Simulation summary

When ordered Mg₀.₆₂₅Hg₀.₃₇₅ [P6₃/mcm] is calculated with r²SCAN, the resistivity times mean free path along worst axis is 18.5 ×10⁻¹⁶ Ω m².
When Ba3ZnAl4 [Pmmn] is calculated with r²SCAN, the resistivity times mean free path along worst axis is 107 ×10⁻¹⁶ Ω m².
When Nb₂MoRu [P4/mmm] is calculated with r²SCAN, the resistivity times mean free path along worst axis is 17.4 ×10⁻¹⁶ Ω m².
We ran r²SCAN on Ti5Sn2 [C2/m] and found that its resistivity times mean free path along worst axis is 37.3 ×10⁻¹⁶ Ω m².
When Ir₂ZnSn₂ [Immm] is calculated with r²SCAN, the resistivity times mean free path along worst axis is 15.4 ×10⁻¹⁶ Ω m².
When Lu₅Ir₃ [P6₃/mcm] is calculated with r²SCAN, the resistivity times mean free path along worst axis is 30.3 ×10⁻¹⁶ Ω m².
We ran r²SCAN on YSc₄Ga₅ [P4/mmm] and found that its resistivity times mean free path along worst axis is 35.7 ×10⁻¹⁶ Ω m².
When Sc2MgRh2 [Immm] is calculated with r²SCAN, the resistivity times mean free path along worst axis is 17.3 ×10⁻¹⁶ Ω m².
When Y₈Ag₂In [C2/m] is calculated with r²SCAN, the resistivity times mean free path along worst axis is 61.6 ×10⁻¹⁶ Ω m² and the spin polarisation of current is 27 %.
We ran r²SCAN on CoIn2Sn [Cmcm] and found that its resistivity times mean free path along worst axis is 22.9 ×10⁻¹⁶ Ω m² and its spin polarisation of current is 55 %.
When SrZn₂Ga₅ [Immm] is calculated with r²SCAN, the resistivity times mean free path along worst axis is 31.4 ×10⁻¹⁶ Ω m².
We ran r²SCAN on GdNi₂P₂ [I4/mmm] and found that its resistivity times mean free path along worst axis is 17.8 ×10⁻¹⁶ Ω m².
We ran r²SCAN on Sc₅RhPt₄ [P4/mmm] and found that its resistivity times mean free path along worst axis is 11.7 ×10⁻¹⁶ Ω m².
We ran r²SCAN on TaFeB₄ [P6/mmm] and found that its resistivity times mean free path along worst axis is 26.5 ×10⁻¹⁶ Ω m².
We ran r²SCAN on Ca2PdCu4Ga3 [P-4m2] and found that its resistivity times mean free path along worst axis is 18.1 ×10⁻¹⁶ Ω m².
We ran r²SCAN on Mg₂Ga₄Sn [P1̄] and found that its resistivity times mean free path along worst axis is 28.9 ×10⁻¹⁶ Ω m².
We ran r²SCAN on Nb₁₀Ge₇ [P3̄1m] and found that its resistivity times mean free path along worst axis is 23.4 ×10⁻¹⁶ Ω m².
When Sr₂Pd₄Ga₃Ge [P4̄m2] is calculated with r²SCAN, the resistivity times mean free path along worst axis is 29.5 ×10⁻¹⁶ Ω m².
When BaLa4S5 [C2/m] is calculated with r2SCAN+rVV10, the resistivity times mean free path along worst axis is 22.5 ×10⁻¹⁶ Ω m².
We ran r²SCAN on MnNb₃S₆ [P6₃22] and found that its resistivity times mean free path along worst axis is 133 ×10⁻¹⁶ Ω m² and its spin polarisation of current is 39 %.
When Zr₂Cu₂Si₃ [Cmcm] is calculated with r²SCAN, the resistivity times mean free path along worst axis is 41.0 ×10⁻¹⁶ Ω m².
When CuIn₂Se₂S₂ [C2] is calculated with r2SCAN+rVV10, the resistivity times mean free path along worst axis is 32.4 ×10⁻¹⁶ Ω m² and the spin polarisation of current is -30 %.
When SrAg₂SnGe [I4mm] is calculated with r²SCAN, the resistivity times mean free path along worst axis is 19.2 ×10⁻¹⁶ Ω m².
We ran r²SCAN on ScHf3N [Pmn21] and found that its resistivity times mean free path along worst axis is 40.4 ×10⁻¹⁶ Ω m².
When Mg₃PtGa₃ [C2/m] is calculated with r²SCAN, the resistivity times mean free path along worst axis is 28.1 ×10⁻¹⁶ Ω m².
When Sc₃Cu₄Si₄ [Immm] is calculated with r²SCAN, the resistivity times mean free path along worst axis is 52.7 ×10⁻¹⁶ Ω m².
When YZn10Al2 [Fmmm] is calculated with r²SCAN, the resistivity times mean free path along worst axis is 19.8 ×10⁻¹⁶ Ω m².
When NiRhPt6 [P4/mmm] is calculated with r²SCAN, the resistivity times mean free path along worst axis is 7.60 ×10⁻¹⁶ Ω m² and the spin polarisation of current is 8 %.
We ran r²SCAN on Ca₂Ni₄PdAs₃ [P4̄m2] and found that its resistivity times mean free path along worst axis is 21.6 ×10⁻¹⁶ Ω m².
When La2ScSn [P4/mmm] is calculated with r²SCAN, the resistivity times mean free path along worst axis is 26.7 ×10⁻¹⁶ Ω m².
We ran r²SCAN on NiRuP₄ [P2/m] and found that its resistivity times mean free path along worst axis is 36.5 ×10⁻¹⁶ Ω m² and its spin polarisation of current is 21 %.
We ran r²SCAN on Cr2Rh6Pd [C2/m] and found that its resistivity times mean free path along worst axis is 9.99 ×10⁻¹⁶ Ω m² and its spin polarisation of current is 60 %.